C18H20Ag2N4O6S2 in P-1 by r²SCAN+rVV10 => ΔHf -0.23 eV atom⁻¹
YZrSb₂ in R-3m by r²SCAN+rVV10 => interband contribution to ε2 at 3 eV 12, interband contribution to ε2 at 5 eV 9.4